Compound, Space group, System, Functional, Remark, Result
rhombohedral Co1 Ni1 Pt2(11-20) surface, "R-3m, #166", 4.0 Å film, vdW-DF-cx, -, E_vac − E_F 4.80 eV
orthorhombic Ca2 Cl1 P1 S2 Zn2, "Imm2, #44", -, r²SCAN, -, mass per unit volume 3.280 g cm⁻³; mean NN distance 2.477 Å; a 5.193 Å; length of lattice vector b 5.699 Å; unit-cell edge length c 11.68 Å; mean separation ⟨d⟩ between calcium and its 6 closest neighbors 2.779 Å
trigonal Cu22 Mg9 Zn2 Zr3, "P31m, #157", middle pair, HISS, doubtful: it includes the strain energy of another functional's geometry, defect pairing energy (negative when pairing is favourable) -0.106 eV
orthorhombic Al1 Y4 Zn3, "Pmmm, #47", "neutral vacant yttrium site (next to 2 Al and 6 Zn), 32-atom cell", HSEsol, -, density of states within about 0.4 eV of the Fermi energy 0.582 states/eV per atom
Sr2RuH6, Fm-3m, "(111) surface, 13.0 Å film", r2SCAN+SOC, -, ionization potential 3.34 eV
BaMgS2, Pmmn, "(001) surface, 9.4 Å film", HSE, -, mean NN distance 2.668 Å; height difference between the highest and lowest nuclei in the film 6.616 Å; minimum nearest-neighbour distance 2.439 Å
orthorhombic Ni1 Pd2 Te2, "Ibam, #72", -, r2SCAN+rVV10, -, volume per atom 18.3 A^3/atom
GaBNP, -, "neutral Ga-on-B antisite in a sheet, 32-atom cell", r²SCAN, -, E_vac − E_CBM 3.89 eV
hexagonal Pd6 Sc1 Sn2, "P-62m, #189", "neutral antisite scandium on the palladium sublattice (13-fold site), 27-atom cell", r²SCAN, -, density of states within about 0.4 eV of the Fermi energy 0.309 states/eV per atom
Ir4Pt4CuNi5, P-1, -, r²SCAN, -, ΔE_f 0.01 eV/atom
monoclinic Cu1 Li2 O2, "C2/m, #12", "magnesium at the lithium position, 1 in 12", PBE0, doubtful, theoretical widest gap in the density of states around E_F 2.035 eV
orthorhombic Cd1 Pb1 S4 Sn2, "Imma, #74", -, PET-OMat-S (machine-learned potential), -, volume per atom 24.5 A^3/atom
trigonal Mo1 P1, "P3m1, #156", "gold at the molybdenum position, 1 in 18", r²SCAN, doubtful, energy of substitution 3.66 eV
orthorhombic Hf2 N1 Ti1(010) surface, "Immm, #71", 8.1 Å film, GGA-PBEsol, -, γ_surf 2.07 J/m²
tetragonal C8 Hf7 Ti1, "P4/mmm, #123", "boron at the carbon position (site 1 of 4), 1 in 16", r2SCAN+SOC, -, density of states within about 0.4 eV of the Fermi energy 0.153 states/eV per atom
Sc5Co4Ga, P4/mmm, -, HSE, -, density of states within about 0.2 eV of the Fermi energy 0.292 states/eV per atom; highest spin moment of any atom 1.468 μ_B
orthorhombic Cl2 O4 Pb1 Sb2 Sn1, "Amm2, #38", -, MACE-MPA-0 (machine-learned potential), doubtful: the cell and its end members may not have kept one structure, mixing enthalpy with respect to Cmcm PbSbO2Cl and Cmcm SnSbO2Cl -4.008 meV atom⁻¹
monoclinic Ag4 Se4 Si1(010) surface, "Cm, #8", 4.4 Å film, vdW-DF-cx, doubtful: it includes the strain energy of another functional's geometry, γ_surf 0.56 J/m²
Y10Sn3As3, P-62m, -, OFR2, -, density of states within about 0.4 eV of the Fermi energy 0.706 states/eV per atom
tetragonal Ba2 Bi1 Cu3 O6, "P4/mmm, #123", -, r²SCAN, -, a 3.880 Å; unit-cell edge length c 12.06 Å; mass per unit volume 7.045 g cm⁻³; mean NN distance 2.094 Å; minimum nearest-neighbour distance 1.790 Å
tetragonal YC2, I4/mmm, "Si substituting for C, 1 in 16", HSE, -, density of states within about 0.4 eV of the Fermi energy 0.226 states/eV per atom
trigonal Cs2 S3 Te1 Y2(11-20) surface, "P3m1, #156", 10.3 Å film, GGA-PBEsol, -, γ_surf 0.50 J/m²
hexagonal Ir3 Zn1(11-20) surface, "P-6m2, #187", 4.1 Å film, r²SCAN, -, theoretical energy band gap 0.00 eV
tetragonal Bi2 Mg1 O6, "P4_2/mnm, #136", -, PBEsol+D3(BJ), -, volume per atom 13.0 A^3/atom
tetragonal Ca4 Ge3 Mg4 Si1, "I4mm, #107", -, SevenNet-0 (machine-learned potential), -, K_0 48 GPa
monoclinic Br1 H1 O1 Rb2(010) surface, "P2_1/m, #11", 6.6 Å film, r2SCAN+rVV10, -, ionization potential 4.63 eV
monoclinic Cu8 Pt2 Rh1, "C2/m, #12", "neutral carbon interstitial, 33-atom cell", r2SCAN+SOC, -, density of states within about 0.4 eV of the Fermi energy 0.452 states/eV per atom
monoclinic Ag2 Co1 Ni3 Sb8, "Cm, #8", -, GGA-PBEsol, -, volume per atom 20.6 A^3/atom
monoclinic Cu4 Y3 Zn2(010) surface, "C2/m, #12", 8.5 Å film, HSE, -, E_vac − E_F 3.42 eV
tetragonal Al2 Au1 Ba1 Ge1(100) surface, "I4mm, #107", 13.3 Å film, GGA-PBEsol, -, E_vac − E_F 3.51 eV
rhombohedral Al4 As1 Ga1 Sb4(11-20) surface, "R3m, #160", 6.4 Å film, r2SCAN+D3(BJ), doubtful: it includes the strain energy of another functional's geometry, γ_surf 0.77 J/m²
tetragonal Ge1 Ni2 Pt2 Si1, "P4mm, #99", "neutral vacant silicon site, 24-atom cell, from the pure elements", optB88-vdW, doubtful: it includes the strain energy of another functional's geometry, E_f 2.33 eV